DFT results

compound  symmetry  method  remark  magnetic moment [μB per atom]
CuF4V  P21212  r2SCAN+U  the magnetic order is undecided  0.33
Ge  P43212  DFT-HSE06  -  0.00
AgSeTl  P4/nmm  DFT-r2SCAN  -  0.00
C2O4Ti9  P-3c1  DFT-r2SCAN  -  0.00